Computed values

Calculations on an unsupported (010) thin film of polar orthorhombic HfO2 (space group Pmn21) with a thickness of 2 metal-atom layers (orientation given in the axes of a 3.4 × 5.1 × 3.8 Å cell, both faces clean) with r2SCAN+rVV10 (remark: not checked against measurements) yield a mean bond length of O bound to 2 cations (at the surface) of 1.97 Å, a mean Bader charge of O bound to 2 cations (at the surface) of -1.24 e, a mean bond length of O bound to 4 cations (at the surface) of 2.22 Å and a mean Bader charge of O bound to 4 cations (at the surface) of -1.35 e.

Calculations on a free-standing (110) film of 10 cation layers cut from monoclinic (P21/c) Hf0.5Zr0.5O2 (Hf and Zr in alternate planes, bare) with r2SCAN+rVV10 (remark: not checked against measurements) yield a mean bond length of O bound to 2 cations (at the face with the lower vacuum level) of 1.99 Å, a mean Bader charge of O bound to 2 cations (at the face with the lower vacuum level) of -1.24 e, a mean bond length of O bound to 3 cations (at the face with the lower vacuum level) of 2.11 Å and a mean Bader charge of O bound to 3 cations (at the face with the lower vacuum level) of -1.31 e.